the reaction Sc(Me-amd)* + H* → Sc* + HMe-amd* on Al/Sc-terminated Al3Sc(111), HMe-amd: N,N'-dimethylacetamidine, Me-amd: N,N'-dimethylacetamidinate by rev-vdW-DF2 (remark: the saddle is only one stage's, and another may be higher; the barrier may be too low, as DFT didn't follow the whole path; DFT didn't follow the whole path) -> Sc-N distance in the transition state (breaking bond) 3.25 Å, N-H distance in the transition state (forming bond) 1.07 Å, magnitude of the transition state's imaginary frequency (rigid slab) 18 cm-1, net Bader charge on the adsorbate in the transition state 0.44 e, zero-point correction to the forward barrier 0.14 eV